Task: estimate the PBEsol result for ZrSiO4 [I41/amd] (+0.75% biaxial strain in the (001) plane).
Answer: lattice constant a 6.668 Å, unit cell dimension c 5.958 Å, calculated density 4.596 g/cm3, mean nearest-neighbor separation 1.721 Å, shortest center-to-vertex distance in the O coordination polyhedron 1.635 Å and longest O bond length in the first coordination shell 1.635 Å
When unstrained ZrSiO4 (zircon, I41/amd) is measured, a = 6.607, c = 5.982 Å and the density is 4.68 g/cm³ (298 K, approximate).

Q: What does PBE give for HfNb<sub>4</sub>N<sub>5</sub> [I4/mmm] (-0.75% strain applied along the [001] axis)?
A: The lattice constant a is 3.126 Å, the unit cell dimension c is 22.44 Å, the calculated density is 9.389 g/cm3, the mean nearest-neighbor separation is 2.198 Å, the shortest center-to-vertex distance in the Nb coordination polyhedron is 2.194 Å and the longest Nb bond length in the first coordination shell is 2.390 Å.

Task: estimate the r2SCAN result for ordered Ge<sub>0.3125</sub>Si<sub>0.6875</sub> [Pm] (biaxially strained by +0.5% in the (001) plane).
Answer: lattice constant a 6.773 Å, b lattice parameter 3.916 Å, unit cell dimension c 12.88 Å, calculated density 3.317 g/cm3, mean nearest-neighbor separation 2.375 Å and shortest center-to-vertex distance in the Ge coordination polyhedron 2.383 Å

Task: estimate the PBE+U result for RbCrF<sub>4</sub> [P4/mbm].
Answer: lattice constant a 5.396 Å and unit cell dimension c 6.598 Å